Simulation summary

Q: What does HISS give for Al_La in A-lanthanum oxide (net magnetization 0 μB (q = 0), 1 μB (q = -1)) (remark: depends on the cell's size; such barriers missed their lab check, and real ones can be far lower)?
A: The classical barrier to electron trapping by the defect in charge state 0, from configuration-coordinate curves is 0.09 eV.

Q: What does harmonic transition-state theory on optB88-vdW//rev-vdW-DF2 give for the elementary step SiFI₂* → SiFI* + I* at the Co/Si-terminated (100) surface of CoSi (remark: the same calculation in rev-vdW-DF2 missed its lab check on barriers)?
A: The log10 of the forward rate coefficient in s⁻¹ at 200 °C is 10.1, the log10 of the forward rate coefficient in s⁻¹ at 300 °C is 10.6, the log10 of the forward rate coefficient in s⁻¹ at 400 °C is 10.9 and the log10(k_rev/s⁻¹) at 300 °C, per site at unit coverages is 11.6.

Q: What does ωB97M-V//ωB97X-D3(BJ) give for the gas-phase dissociation Co(SiH3)⁻ → Co⁻ + SiH3 (remark: not checked against measurements; the double hybrid and the other functionals disagree; a ground state's spin is unsure)?
A: The dissociation energy at 0 K is 2.42 eV.

Task: estimate the r2SCAN-D4//ωB97X-D3(BJ) result for the gas-phase dissociative electron attachment e⁻ + SiF(NMe2) → Si(NMe2) + F⁻ (remark: not checked against measurements).
Answer: thermodynamic threshold (T = 0 K) 2.93 eV

Task: estimate the rev-vdW-DF2 result for Zn-doped Ru(101̄0) (one substitutional dopant, site 4.6 Å below the surface).
Answer: Δz of Zn from the topmost clean-surface atoms (positive outward) -4.61 Å, off-site displacement of Zn 0.01 Å, distance from the zinc atom to its nearest ruthenium neighbor 2.67 Å, QTAIM charge of Zn 0.28 e and maximum relaxation distance of any host atom 0.04 Å

Task: estimate the HSE06 (partly with r2SCAN force constants) + T-matrix and Boltzmann transport result for Ir_Si in silicon-I (uncharged, spin moment 1 μB per defect, 1e20 defects per cm³) (remark: the same calculation in r2SCAN missed its lab check; leaves out scattering by the defect's spin or reorientation; rough, as its electronic state depends on the k-points).
Answer: average inverse relaxation time for phonon-defect scattering at 1 THz 5.1 ns⁻¹, average inverse relaxation time for phonon-defect scattering at 1.5 THz 290 ns⁻¹, average inverse relaxation time for phonon-defect scattering at 2 THz 260 ns⁻¹, average inverse relaxation time for phonon-defect scattering at 3 THz 250 ns⁻¹, average inverse relaxation time for phonon-defect scattering at 4 THz 130 ns⁻¹ and average inverse relaxation time for phonon-defect scattering at 6 THz 120 ns⁻¹

Q: What does r2SCAN molecular dynamics give for the recoil ejection of Cl from the surface of amorphous HfO2 with 6.7 OH per nm², then modified (OH replaced by Cl: 0.8 per nm²) (chlorine at the very top of the slab, attached through 1 Cl–Hf bond, recoiling perpendicularly outward, 0 K, 1.19 nm² cell) (remark: not checked against measurements; a learned potential made the glass)?
A: The estimated outward kinetic energy of the ejected Cl atom after a recoil of 6.767 eV is 0.49 eV and the estimated outward kinetic energy of the ejected Cl atom after a recoil of 8.354 eV is 2.04 eV.

Task: estimate the r2SCAN+rVV10//rev-vdW-DF2 result for splitting of cyclo[CH(SiCl₃)CHCHCHCH]* into cyclopentadienyl* and SiCl₃* on C54-type TiSi₂(111) with Si termination (remark: the same calculation in rev-vdW-DF2 missed its lab check; a lower path, on which other bonds change too, may exist).
Answer: energy barrier for the surface reaction from the adsorbed initial state 1.25 eV and transition-state energy referenced to the vapour-phase reactant 0.46 eV